Simulation summary

Calculations on the reaction CHO2* + H* → H2 + CO2* at a full inhibitor layer of HCOOH (bound by HCOOH + OH* → CHO2* + H2O; 4.5 per nm²) on amorphous Al<sub>2</sub>O<sub>3</sub> film surface with an areal OH density of 7.2/nm² (1.11 nm² cell) with transition-state theory on optB88-vdW//r²SCAN+rVV10 (remark: r2SCAN+rVV10 missed its lab check on layers' densities and losses; one patch of a glass that a learned potential made; the initial surface has a lower form; the slab has a lower form; with estimated vibrations) yield a log10 of the rate constant of the forward reaction in s⁻¹ (250 °C) of -3.0. With transition-state theory on optB88-vdW//r²SCAN+rVV10, we obtain for the reaction C3H7O* → C3H6 + O* + H* at a full inhibitor layer of isopropanol (bound by iPrOH + OH* → C3H7O* + H2O; 5.0 per nm²) on amorphous HfO<sub>2</sub> film surface with an areal OH density of 6.7/nm² (1.19 nm² cell) (remark: r2SCAN+rVV10 missed its lab check on layers' densities and losses; a lower path may exist; one patch of a glass that a learned potential made; with estimated vibrations) a log10 of the rate constant of the forward reaction in s⁻¹ (250 °C) of -3.1.